1. monoclinic HfO2 (P2_1/c, no. 14), complex of In replacing Hf and an O vacancy, O sublattice position coordinated by 3 Hf atoms, mean separation 2.08 Å, total spin magnetization 1 μB (charge state 0), 0 μB (charge state -1): r²SCAN (remark: one charge is never the lowest (negative U); such energies were too low in their lab check) vertical emission energy for radiative capture of an electron by the defect in charge state 0 0.64 eV, E_opt (vertical), electron photoionization to the conduction band from charge -1 3.42 eV